Calculations on V on Ac's site in Ac2GaAlO6 in Fm-3m with r²SCAN, against HSE06's band edges yield a defect's donor level, below the conduction-band bottom of 3.76 eV, a defect's acceptor level, above the valence-band top of 3.13 eV and a defect's deepest level, from the nearer band edge of 2.42 eV. Calculations on interstitial H in Ba2As7I in P213 with r²SCAN, against HSE06's band edges yield a defect's donor level, below the conduction-band bottom of 0.98 eV, a defect's acceptor level, above the valence-band top of 1.29 eV and a defect's deepest level, from the nearer band edge of 0.98 eV.